a free-standing (100) film of 6 cation layers cut from antipolar orthorhombic (Pbca) ZrO2 (indexed on a 10.1 × 5.3 × 5.1 Å cell, with 2 H2O taken up on each face per 27 Å² cell) was studied in HSE06 on r2SCAN+rVV10 geometries (remark: not checked against measurements; sensitive to the arrangement of H; the k-mesh can miss a band edge), where its ionisation energy I (mean of top and bottom faces) equals 8.13 eV, its electron affinity χ (two-surface average) equals 2.51 eV and its calculated bandgap energy (counting any surface states) equals 5.6 eV.